DFT results

Ge5Si4C in Cm, neutral Si vacancy (site 3 of 4), 30-atom cell, from the pure elements by r²SCAN+SOC (remark: doubtful: it includes the strain energy of another functional's geometry) → formation enthalpy 0.88 eV
Sc5ZrRu6 in Immm by PET-OMAD-S (machine-learned potential) (remark: without LO-TO splitting) → ω_max(Γ) 277 cm-1
Ba2PtAs2(010) surface in C2/m, 4.3 Å film by WC (remark: doubtful: it includes the strain energy of another functional's geometry) → specific surface energy 0.81 J/m2
HfZr2C3(10-10) surface in P-3m1, 11.4 Å film by DFT-r2SCAN → specific surface energy 3.93 J/m2
Ag3MnF7(010) surface in Cm, 3.5 Å film by DFT-PBEsol → electron affinity (EA) 5.11 eV
CdZn4S4Se in I-4m2, (100) surface, 5.8 Å film by DFT-PBEsol → electron affinity (EA) 3.81 eV
V3W3Mo in P-1, Re on the Mo site, 1 in 4 by HISS → density of states within about 0.4 eV of the Fermi energy 0.556 states/eV per atom
Cr3Si-type Mo3Sn by HSE12 → density of states within about 0.4 eV of the Fermi energy 0.420 states/eV per atom